First-principles data

compound, system, method, remark, result
"Si(100)-p(2×2) (clean, buckled dimers)", "C atom (bonded to 3 H and Al; one of 2 alike) of intact adsorbed AlMe2Cl, coverage 0.85 × 10¹⁴ cm⁻²", PBEsol ΔSCF on r2SCAN+rVV10 geometries, "not checked against measurements; partly dissociated, with a bond stretched by over 18%; at best metastable, as a reacted form is lower", ΔBE(C 1s) vs. C bonded to 3 H and Al in AlMe2Cl(g) -1.68 eV
"the aqueous conversion of [Zn(NH3)3(H2O)3]²⁺ (distorted octahedral, singlet) to [Zn(NH3)3(H2O)2]²⁺ (trigonal bipyramidal, singlet)", balanced by liquid water, ωB97M-V/SMD//B3LYP-D4 with no outer waters, not checked against measurements, ΔG⦵ at 25 °C -13.7 kJ mol⁻¹
aqueous [Zr(C2O4)(H2O)6]²⁺, "dodecahedral, singlet, ligand bound by 2 carboxyl O; ligand, in any protonation state: oxalate", B3LYP-D4/C-PCM with no outer waters, -, harmonic wavenumber of the highest-frequency mode 3816 cm^-1
HF on the (100)-(2×1) face of diamond with one H per dimer atom, 0.99 intact molecules per nm², HSE06-D3//r2SCAN+rVV10, not checked against measurements, adsorbate binding energy Eb (more negative = stronger binding) -0.11 eV